formula & system & method & remark & lowest-energy charge state throughout the 4H-SiC gap [e] \\
\hline
a C dangling bond (backed by three Si) with added OH near the interface of SiO2 on the polar faces of 4H-SiC & 0.9 Å into the 4H-SiC from interface 2, the C face, (000-1), of 4H-SiC against SiO2 & HSE & one site in one model; shallow levels aren't counted; a lower structure may be missing & 0.00 \\